Computed values

Q: What does r²SCAN give for ordered Mn2Ga0.5Al2.5 [C2/m]?
A: The rigidity modulus is 68 GPa and the elastic modulus is 165 GPa.

Q: What does r²SCAN give for the (102) surface of VCo3Si6 [P-4c2] (no spin)?
A: The specific surface energy is 1.09 J/m^2.

Q: What does HSE06 (on a learned potential's structures, which DFT didn't relax again where its forces were small, with any size correction from that potential's own relaxations, and in HSE06's lattice) give for ordered Ga0.5Al0.5CrO3 [R3] (ion: Cu, by: interstitial, directions: 1)?
A: The copper interstitial migration energy along the most favorable pathway (HSE06) is 2.20 eV.

Task: estimate the G0W0@r²SCAN (with r²SCAN's spin-orbit coupling added) result for SnS [I-4].
Answer: computed smallest direct gap from G0W0 with spin-orbit coupling 1.84 eV and computed minimum direct gap minus fundamental gap from G0W0 with spin-orbit coupling 0.00 eV

Q: What does r²SCAN give for a (101)-oriented surface of Ca2La2CuSb4S12 [P1]?
A: The specific surface energy is 0.28 J/m^2.

Task: estimate the r²SCAN result for the O interstitial (O_i) in Nb5Re2Os [I4/mmm].
Answer: interstitial oxygen binding energy 1.46 eV and volume occupied by a single inserted O atom 8.2 Å³

Task: estimate the optB86b-vdW result for PbBi2O4 [P2].
Answer: computed band gap 1.60 eV

Task: estimate the HSE result for K2CeO3 [C2/m].
Answer: computed minimum direct energy gap 4.22 eV and computed fundamental gap including spin–orbit effects 4.11 eV

Q: What does r²SCAN give for a (02-21)-oriented surface of Sc2MoAl3 [R-3m]?
A: The specific surface energy is 1.77 J/m^2.

Q: What does r²SCAN+rVV10 give for K5H(CN2)2 [P4/ncc]?
A: The total magnetic moment per atom is 0.00 μB per atom.

Q: What does HSE give for Mg2Hf5O12 [P-1]?
A: The E_f is -3.42 eV per atom.

Q: What does r²SCAN give for Ti6Ru8Sb3 [P3m1]?
A: The E_f is -0.68 eV per atom.

Task: estimate the r²SCAN result for full-Heusler HfMnRh2.
Answer: E_f -0.84 eV per atom

Q: What does r²SCAN give for ordered Hf0.5Ti0.5O2 [P2/c]?
A: The E_ads of CO (r2SCAN) is -0.65 eV, the E_ads of NH3 (r2SCAN) is -1.51 eV and the ΔEad(CO) − ΔEad(NH3) from DFT with r²SCAN is 0.86 eV.

Task: estimate the r²SCAN result for a (0001)-oriented surface of Zr4O2N3 [P-3m1].
Answer: specific surface energy 0.03 J/m^2

Q: What does r²SCAN+rVV10 give for MoGaGe2 [I4/mmm]?
A: The computed band gap is 0.00 eV.

Task: estimate the r²SCAN result for Zr2TaC2 [C2/c].
Answer: rigidity modulus 130 GPa and elastic modulus 318 GPa

Task: estimate the GGA-PBEsol result for a (001)-oriented surface of LiRhAl2 [Cmme].
Answer: specific surface energy 1.28 J/m^2

Task: estimate the r²SCAN result for a (100)-oriented surface of pyrochlore Lu2Ti2O7.
Answer: specific surface energy 1.59 J/m^2

Q: What does HSE give for Mg5PdSn12O30 [Amm2]?
A: The computed band gap is 2.05 eV.

Q: What does r²SCAN+rVV10 give for Cd2ZnTe3 [Cc]?
A: The density ρ is 5.77 g/cc, the decomposition energy ΔEd (compound minus competing phases) is 4 meV atom⁻¹ and the atomisation energy per atom is 2.49 eV per atom.

Task: estimate the GGA-PBEsol result for Zr30In5CBi18 [P-31m].
Answer: E_f -0.48 eV per atom

Task: estimate the HSE result for AgCu2Ga3O6 [P-3m1].
Answer: computed minimum direct energy gap 3.18 eV, computed fundamental gap including spin–orbit effects 1.81 eV, density ρ 6.59 g/cc and decomposition energy ΔEd (compound minus competing phases) 29 meV atom⁻¹

Task: estimate the r²SCAN result for FePd8 [Immm].
Answer: E_f -0.09 eV per atom